DFT results

Within rev-vdW-DF2, a bilayer of ZrSSe (Se-Zr-S from the bottom) on ZrSSe (S-Zr-Se from the bottom) midway between AbC AbC and AbC BcA stacking (stacking listed bottom to top, anions in uppercase) (remark: not checked against measurements; sensitive to the choice of valence shells) is found to have a total energy referenced to the AbC AbC stacking order of 34.10 meV per unit cell and a vdW gap d_vdW (atomic plane to atomic plane) of 3.162 Å.